DFT results

LDA on r2SCAN+rVV10 geometries gives ferroelectric orthorhombic (Pca2_1) Hf₀.₅Zr₀.₅O₂(111) sandwiched between short-circuited Rh(111) electrodes (6 cation planes thick, ordered alloy, fcc Rh strained to fit the film, abrupt single-domain model, polarization counted from cubic fluorite, with 1 O removed for each outermost cation at its top interface, polarized away from the top interface) (remark: not checked against measurements) a change in the top electron barrier on going from the stoichiometric to the off-stoichiometric interface of -0.37 eV. r2SCAN meta-GGA predicts that C_i near the SiO₂/4H-SiC interface, polar (0001) and (000-1) faces (4.5 Å into the amorphous SiO2 from interface 2, the C face, (000-1), of 4H-SiC against SiO2, bonded to 1 O + 1 Si at charge +2, bonded to 1 O + 2 Si at charge -2) (remark: one site in one model; one charge is only metastable; includes a wider rearrangement of the stack; not converged with the cell's size; the same calculation in HSE06 missed its lab check) has an ε(+2/+1) − E_VBM, 4H-SiC of -0.55 eV.